DFT results

CsTa₆₈S₈ (P4/mmm, #123) by r²SCAN => density 14.08 g/cm³, energy above competing phases 23 meV/atom, cohesive energy 7.57 eV/atom, states at Fermi level 0.97 per eV per atom
Ti2RuIr2Si2 (I-42d) by r²SCAN => density 10.27 g/cm³, cohesive energy 6.59 eV/atom
Zr2GeO6 (P321) by r²SCAN => density 5.65 g/cm³, energy above competing phases 56 meV/atom, cohesive energy 6.65 eV/atom
LiNbO3-type MgGeO₃ by r²SCAN => density 5.09 g/cm³, energy above competing phases 79 meV/atom, cohesive energy 5.09 eV/atom [experimental value: MgGeO3 (ilmenite, R-3): density 4.97 g/cm³]